{"compound": "HfZrO₄", "space_group": "Pc", "system": "oxygen-oxygen pair (Oᵢ–Oᵢ), polar orthorhombic phase, Hf and Zr in alternate (001) planes, charge +2, at a 3-fold site of O, C1 symmetry, local vibrational mode: the 2nd highest of 3, mainly a stretch of O-O", "method": "RPBE at r2SCAN's lattice", "remark": "its lab check passed, but had no case like this; the structure may be metastable in r2SCAN", "ω_harm (96-site cell, 1 k-point) [1/cm]": 863}
{"compound": "OsSi", "space_group": "Pm3̄m", "system": "unsupported Ø 1.52 nm nanowire with [100] axial orientation, made, 42 atoms per unit cell, composition Os₂₁Si₂₁, T = 300 K, transport along the wire axis", "method": "r²SCAN", "remark": "not checked against measurements", "ballistic conductance at E − EF = -0.2 eV [G₀]": 16.1, "ballistic conductance at E − EF = -0.1 eV [G₀]": 14.5, "ballistic conductance at E − EF = +0.1 eV [G₀]": 12.8, "ballistic conductance at E − EF = +0.2 eV [G₀]": 12.7}
{"compound": "4H-SiC", "system": "aluminum incorporated on the carbon sublattice (AlC), 4H, hexagonal C site, q=+4, 1 unpaired e⁻, Al in a vacancy–interstitial-like position, 1·10²⁰ defects per cm³, free-carrier scattering neglected, orientation average", "method": "r2SCAN + T-matrix and Boltzmann transport", "remark": "this method missed its lab check on dopants that give free carriers; the defect's scattering is probably a little low; leaves out scattering by the defect's spin or reorientation; rough, as its electronic state depends on the k-points", "phonon thermal conductivity at 300 K with defect-induced force-constant changes but no mass difference [W/(m·K)]": 129}
{"compound": "otherwise clean InN(10-10)", "system": "reaction CH3* → CH2* + H* (decomposition of an adsorbed fragment; the group's H moves to a surface N atom that is three or more bonds from its site, and its C atom bonds to a surface In atom that is two bonds from its site) at two bonded surface atoms (In-CH3 and N-H), 1.61 nm² cell", "method": "RPBE//r2SCAN+rVV10", "remark": "r2SCAN+rVV10 missed its lab check on barriers; its electronic state is in doubt; the path was followed in a higher electronic state", "activation energy [eV]": 1.32, "ΔE‡_rev [eV]": 1.08}